[DFT-r2SCAN] a-InGaZnO4 model prepared by cooling at 270 K/ps, O atom (bonded to 1 In and 2 Ga; 2.78 Å from the defect) at an O vacancy (charge +2; the missing O was bonded to 1 Ga and 2 Zn; nearest metals Zn at 2.2 Å, Zn at 2.4 Å, Ga at 2.5 Å, Ga at 2.7 Å and Ga at 2.7 Å) (remark: not checked against measurements; a learned potential made the glass; includes a lasting rearrangement of the glass; without the cell's charged background, about 0.2 eV higher per unit of positive charge; with the core hole its sign may differ): initial-state O 1s binding-energy shift (relative to its element's mean in the defect-free film) = -0.34 eV, initial-state O 1s binding-energy shift (relative to the same atom without the defect) = 0.08 eV
[r2SCAN+rVV10] SiO2(101) surface (α-cristobalite) bearing 4.9 OH/nm² as single silanols, reaction O-Ru(C5H5)(CO)2* + H2O → O-Ru(OH)(CO)2* + CpH (co-reactant's ligand exchange; following O-H* + RuCpEt(CO)2 → O-Ru(C5H5)(CO)2* + C2H6; the grafted Ru is bonded to one O of the surface), 1.63 nm² cell: length of the new Ru-O bond in the product = 1.93 Å